According to SOGGA, monoclinic Ga4AlInN4SbP (Cm, No. 8) has an enthalpy of formation of -0.22 eV per atom. According to SCAN+rVV10, L12 Pt3In (+1.5% strain applied along the [111] axis) has a calculated energy band gap of 0.00 eV. In the lab, unstrained Pt3In (Cu3Au type, Pm-3m) shows a band gap of 0 eV (a metal, no gap). According to SOGGA11, CaSiSeO6 (P312) (on the lattice of CaGeSeO6) has a calculated energy band gap of 3.10 eV. At the MACE-MPA-0 (machine-learned potential) level, tetragonal Zn5S2Te3 (I-4m2, No. 119) (remark: without LO-TO splitting) shows a highest phonon wavenumber at q = 0 (without LO–TO splitting) of 252 1/cm. At the PET-OMAD-S (machine-learned potential) level, Y3InCu4O8 (R-3m) shows a bulk modulus of 124 GPa. According to DFT-PBEsol, cubic NaCaHgSb (F-43m, No. 216) has a directional harmonic mean hole mass ⟨1/m_h*⟩⁻¹ of 0.134 m_0, a G_VRH of 24.23 GPa, an E_Hill of 59.23 GPa, a C11 of 71.03 GPa and a C12 of 17.79 GPa. According to DFT-PBEsol, triclinic MgZnSi2Sb3P (P1, No. 1) (+0.8% strain applied along the [001] axis) has a frequency of the lowest Γ-point optical mode (negative values denote imaginary frequencies) of 52.39 1/cm. According to DFT-PBEsol, monoclinic MgBeSe2 (Cm, No. 8) has a volume of 21.1 Å³ per atom. According to r2SCAN+D3(BJ), TiPtS3Se (P3m1) (remark: without LO-TO splitting) has a highest phonon wavenumber at q = 0 (without LO–TO splitting) of 362 1/cm. According to rVV10, triclinic W2Mo2SeS7 (P1, No. 1) has a bulk modulus of 57 GPa. According to MACE-MPA-0 (machine-learned potential), monoclinic BaHBrCl (Pm, No. 6) has a volume of 28.1 Å³ per atom. According to DFT (r2SCAN), tetragonal AuSn (I4/mmm, No. 139) has a density of 11.28 g cm⁻³, an average nearest-neighbor distance ⟨d_NN⟩ of 2.801 Å, a lattice parameter along the a axis of 4.006 Å, a unit-cell edge length c of 11.58 Å and an average Sn-site bond length (6 nearest neighbors) of 2.888 Å. Experiment gives AuSn (NiAs type, P63/mmc) a density of 11.6 g/cm³. According to RS-DDH, rhombohedral Mg2SSe (R-3m, No. 166) (pressurized to 5 GPa) has a calculated direct gap E_g,dir of 4.103 eV. According to DFT (LDA), tetragonal MgCoO2 (P4/mmm, No. 123) (remark: not the ground state; doubtful) has an enthalpy of formation of -1.98 eV per atom. According to r2SCAN+rVV10, cubic Hf2CuIr (Fm-3m, No. 225) (remark: doubtful) has a mean Fermi speed of 4.124 10⁵ m/s. At the DFT (r2SCAN) level, orthorhombic MgSnS3 (Pnma, No. 62) shows a density of 3.864 g cm⁻³, an average nearest-neighbor distance ⟨d_NN⟩ of 2.528 Å, a lattice parameter along the a axis of 6.660 Å, a lattice parameter b of 9.674 Å, a unit-cell edge length c of 6.382 Å and an average Mg-site bond length (6 nearest neighbors) of 2.708 Å. According to DFT (r2SCAN), trigonal HfTi2C3 (P-3m1, No. 164) (pressurized to 10 GPa) has a calculated energy band gap of 0.00 eV. At the DFT-PBEsol level, In4SnO8 (C2/m) shows a G_VRH of 32.01 GPa, an E_Hill of 81.78 GPa, a Poisson's ratio ν_H in the Hill approximation of 0.277, a polycrystalline P-wave velocity of 4.062 km/s and a transverse sound velocity v_t of the polycrystalline aggregate of 2.254 km/s. At the N12 level, monoclinic In4AsN2P (Cm, No. 8) shows a volume of 20.4 Å³ per atom. According to hybrid DFT (HSE06), monoclinic Ba4Zn2As3P (Cm, No. 8) has an average distance from As to its 2 nearest neighbors of 2.606 Å and an average distance from P to its 2 nearest neighbors of 2.501 Å. At the MACE-MPA-0 (machine-learned potential) level, Cu4GaAl3 (P4/mmm) shows a frequency of the lowest Γ-point optical mode (negative values denote imaginary frequencies) of -86.37 1/cm. According to r2SCAN+D3(BJ), ScSiSe3 (R-3) has an electron effective mass m* of 0.90 m_0. At the PET-OMat-S+D3(BJ) (machine-learned potential) level, trigonal RbLiSnCl6 (P312, No. 149) (-1.6% isotropic strain within the (0001) plane) shows a strain energy per atom of 1.461 meV/atom and an avg. in-plane stress (+ = tension) of -0.482 GPa. At the WC level, KAlS2 (R-3m) (remark: without LO-TO splitting) shows a highest phonon wavenumber at q = 0 (without LO–TO splitting) of 424 1/cm.